DFT results

At the r2SCAN level, Sr2La2MgRu3O12 in P2_1/c, No. 14 shows a density of states at the Fermi level of 0.14 per eV per atom. At the r2SCAN+rVV10 level, La8Sn3Sb3 in C2, No. 5 shows a density of states at the Fermi level of 0.96 per eV per atom. At the r2SCAN+rVV10 level, Ca2Bi3 in Immm, No. 71 shows a density of states at the Fermi level of 0.48 per eV per atom. At the r2SCAN level, MoNi2Rh in Pmm2, No. 25 shows a density of states at the Fermi level of 0.69 per eV per atom. According to r2SCAN, Mn3Pd12Te in P4/mmm has a density of states at the Fermi level of 0.69 per eV per atom. According to r2SCAN, Hf4NiPd in P4/mcc has a density of states at the Fermi level of 0.65 per eV per atom. At the r2SCAN level, Sr5Ca2Sn3N2 in Cmmm, No. 65 shows a density of states at the Fermi level of 0.15 per eV per atom. According to r2SCAN, NiRhIr6 in P4/mmm, No. 123 has a density of states at the Fermi level of 0.86 per eV per atom. According to r2SCAN, Ba3Ge2Si in Pnma, No. 62 has a density of states at the Fermi level of 0.41 per eV per atom. At the r2SCAN level, Sc3ZrIr in C2/m, No. 12 shows a density of states at the Fermi level of 0.92 per eV per atom. At the r2SCAN level, BaPt3Ga2 in P6/mmm, No. 191 shows a density of states at the Fermi level of 0.27 per eV per atom. At the r2SCAN level, Ca5Rh2Ag in I4/mcm, No. 140 shows a density of states at the Fermi level of 0.48 per eV per atom. According to r2SCAN, Ca8Ni2Ag in P-1, No. 2 has a density of states at the Fermi level of 0.76 per eV per atom. According to r2SCAN, YNbSi in P4/nmm, No. 129 has a density of states at the Fermi level of 0.35 per eV per atom. According to r2SCAN, FeNi14Ru in Amm2 has a density of states at the Fermi level of 1.02 per eV per atom. According to r2SCAN, Nb4AuC2Sb in P-6m2 has a density of states at the Fermi level of 0.35 per eV per atom. According to r2SCAN, Mg2RhB6 in Pbam has a density of states at the Fermi level of 0.070 per eV per atom. According to r2SCAN, BaZnAl2 in R3m, No. 160 has a density of states at the Fermi level of 0.49 per eV per atom. At the r2SCAN level, BaRuIn2Ga in P4/mmm, No. 123 shows a density of states at the Fermi level of 0.66 per eV per atom. At the r2SCAN level, Fe5Sn in Cmmm shows a density of states at the Fermi level of 0.68 per eV per atom. According to r2SCAN, Ta3H2 in C2/m, No. 12 has a density of states at the Fermi level of 0.38 per eV per atom. According to r2SCAN, Ba2Ag4Ga3Sn in P-4m2, No. 115 has a density of states at the Fermi level of 0.58 per eV per atom. According to r2SCAN, InGa3Al in C2/m, No. 12 has a density of states at the Fermi level of 0.31 per eV per atom. At the r2SCAN level, ZrRh4Zn2Al in P4/mmm, No. 123 shows a density of states at the Fermi level of 0.24 per eV per atom. At the r2SCAN+rVV10 level, Ba3YTe4 in P2/c, No. 13 shows a density of states at the Fermi level of 0.34 per eV per atom. According to r2SCAN, Co3NiN in Pm-3m, No. 221 has a density of states at the Fermi level of 0.99 per eV per atom. According to r2SCAN, Y6NiRh in Pmc2_1, No. 26 has a density of states at the Fermi level of 0.94 per eV per atom. According to r2SCAN, tI32-BaGe3 has a density of states at the Fermi level of 0.39 per eV per atom. According to r2SCAN, Ba2LaF8 in Immm, No. 71 has a density of states at the Fermi level of 0.44 per eV per atom. According to r2SCAN, LaY3 in R-3m, No. 166 has a density of states at the Fermi level of 1.04 per eV per atom. According to r2SCAN, SrMgPt in P4/nmm, No. 129 has a density of states at the Fermi level of 0.31 per eV per atom. According to r2SCAN, Y2Ir4Ge3Si in P-4m2, No. 115 has a density of states at the Fermi level of 0.47 per eV per atom.